Calculated properties

RPBE-D3//r2SCAN+rVV10 predicts that acetic acid adsorbed on bare amorphous Al2O3 (not dissociated, surface concentration 0.90E14 cm-2) (remark: not checked against measurements; one small patch, and a learned potential made the glass; at best metastable, as a reacted form is lower in r2SCAN+rVV10) has an adsorption energy (negative if bound) of -1.53 eV. ωB97M-V//r2SCAN+rVV10 predicts that CoCp(CO)2 adsorbed on bare monoclinic HfO2(001) (coverage 0.95 per nm², intact) (remark: not checked against measurements; the surface is metastable, as it has a lower form; a bond of the surface opens) has an adsorption energy (negative if bound) of -2.52 eV.